When Sc3Ge10SbTe16 [P-1] is calculated with r2SCAN+rVV10, the magnetization M is 0.0 Bohr magnetons per atom.
We ran r2SCAN+U+rVV10 on Co4(TeO6)(TeO3)2 [P-1] and found that its G is 37 GPa and its modulus of elasticity is 93 GPa.
When Ta3Sn2B4 [#71] is calculated with DFT (r2SCAN), the E_form is -0.4 eV/atom.
When Rb9ScRh8Sn12O42 [#2] is calculated with DFT (r2SCAN), the average volume per atom is 17 Å³/atom.
When the (111) surface of TiTa3Si2 [Cmmm] is calculated with DFT (r2SCAN), the surface formation energy is 2.6 J/m^2.
When HfSn3O8 [P2/c] is calculated with hybrid DFT (HSE06), the theoretical band gap is 3.9 eV.
We ran DFT (r2SCAN) on Hf3Co8Ni4 [Fm-3m] and found that its mass per unit volume is 10.93 g/cm³, its formation energy ΔEcp relative to the most competing phases is 134 meV/atom, its cohesive energy per atom is 5.19 eV/atom and its density of states at the Fermi level is 0.84 per eV per atom.
We ran r2SCAN+U on brownmillerite Ca2MnAlO5 and found that its mass per unit volume is 3.73 g/cm³, its formation energy ΔEcp relative to the most competing phases is 3 meV/atom and its density of states at the Fermi level is 0.06 per eV per atom.
In the lab, FeAl (Pm-3m) shows a bulk modulus of 138 GPa (298 K, isothermal). When FeAl [R-3m] is calculated with DFT (r2SCAN), the K0 is 134 GPa.
When Pd4InAl [#26] is calculated with r2SCAN+rVV10, the K0 is 166 GPa.
When Ba6AsH6I3 [#166] is calculated with DFT (r2SCAN), the mass per unit volume is 4.70 g/cm³, the formation energy ΔEcp relative to the most competing phases is 11 meV/atom and the cohesive energy per atom is 3.28 eV/atom.
We ran DFT (r2SCAN) on the (111) surface plane of Sc5Pt2In4 [#55] and found that its surface formation energy is 1.4 J/m^2.
We ran DFT (r2SCAN) on Ta41Sb6Se10 [#5] and found that its average surface energy γ_avg of the Wulff particle is 0.67 J/m^2, its largest {hkl} Wulff area fraction is 70 %, its flatness of the Wulff construction is 4.85, its degree of elongation of the equilibrium particle shape is 1.03, its sphericity of the equilibrium crystal shape is 0.61 and its energy of formation of a 5 nm nanocrystal is -0.119 eV/atom.
We ran DFT (r2SCAN) on the (01-13) surface plane of Hf6(CN2)C2N3 [#164] and found that its work function is 2.9 eV.
We ran DFT (r2SCAN) on RbSr2IO6 [#148] and found that its hydrogenic donor ionization energy ED is 158.92 meV, its effective donor Bohr radius aD is 5.6 Å and its static permittivity εs in the screened Coulomb potential of a point charge is 8.8.
When AgAlO2 [Pna21] is calculated with DFT (r2SCAN), the G is 32 GPa and the modulus of elasticity is 88 GPa.